Calculated properties

Task: estimate the harmonic transition-state theory on rev-vdW-DF2 result for the reaction SiI* + H* → HI* + Si* on Ru/Si-terminated CsCl-type RuSi(110) (remark: this method missed its lab check on barriers).
Answer: common logarithm of the rate constant of the forward reaction in s⁻¹ per site, at 200 °C and unit coverages -2.0, common logarithm of the rate constant of the forward reaction in s⁻¹ per site, at 300 °C and unit coverages 0.6, common logarithm of the rate constant of the forward reaction in s⁻¹ per site, at 400 °C and unit coverages 2.5 and log10 of the reverse rate coefficient in s⁻¹ per surface site at 300 °C, for unit coverages of the reacting species 10.3

Q: What does r2SCAN+rVV10 give for the reaction Cl(g) → Cl(surface) on Cl-covered Al(110) at a coverage of 13.3 Cl atoms/nm², starting from the clean surface (0.90 nm² cell) (remark: this method missed its lab check; a rebuilt layer, which a real surface needn't reach)?
A: The average reaction energy from zero to this coverage is -3.72 eV.